PBE0-D3(BJ)/SMD//B3LYP-D4 with 12 explicit outer waters gives the ligand-exchange equilibrium [Sb(OH)<sub>4</sub>]⁻ + C<sub>2</sub>H<sub>5</sub>NO<sub>2</sub> ⇌ [Sb(C<sub>2</sub>H<sub>4</sub>NO<sub>2</sub>)(OH)<sub>3</sub>]⁻ + H<sub>2</sub>O in water (ligand, in any protonation state: glycinate) (remark: not checked against measurements, and ωB97M-V/SMD's mean absolute error on binding constants is 1.8 log units) a base-10 logarithm of the equilibrium constant at 25 °C of 0.9.
PBE0-D3(BJ)/SMD//B3LYP-D4 with no outer waters predicts that Sn(OH)<sub>4</sub>(H<sub>2</sub>O)<sub>2</sub> + C<sub>2</sub>H<sub>8</sub>O<sub>7</sub>P<sub>2</sub> = Sn(C<sub>2</sub>H<sub>6</sub>O<sub>7</sub>P<sub>2</sub>)(OH)<sub>2</sub>(H<sub>2</sub>O)<sub>2</sub> + 2 H<sub>2</sub>O (aqueous) (ligand, in any protonation state: 1-hydroxyethane-1,1-diphosphonate) (remark: not checked against measurements, and ωB97M-V/SMD's mean absolute error on binding constants is 8.1 log units) has a base-10 logarithm of the equilibrium constant at 25 °C of 15.9.
PBE0-D3(BJ)/SMD//B3LYP-D4 with no outer waters gives the reaction [Hf(HPO<sub>4</sub>)(OH)<sub>2</sub>(H<sub>2</sub>O)<sub>3</sub>] + H<sub>3</sub>PO<sub>4</sub> ⇌ [Hf(HPO<sub>4</sub>)(H<sub>2</sub>PO<sub>4</sub>)(OH)(H<sub>2</sub>O)<sub>3</sub>] + H<sub>2</sub>O in aqueous solution (ligand, in any protonation state: phosphate) (remark: not checked against measurements, and ωB97M-V/SMD's mean absolute error on binding constants is 8.1 log units) a base-10 logarithm of the equilibrium constant at 25 °C of 10.5.
ωB97M-V/C-PCM//B3LYP-D4 with no outer waters predicts that the aqueous equilibrium [Ge(OH)5]⁻ + C2H2O4 ⇌ [Ge(C2O4)(OH)3(H2O)]⁻ + H2O (ligand, in any protonation state: oxalate) (remark: not checked against measurements, and ωB97M-V/SMD's mean absolute error on binding constants is 8.1 log units) has a base-10 logarithm of the equilibrium constant at 25 °C of 13.9.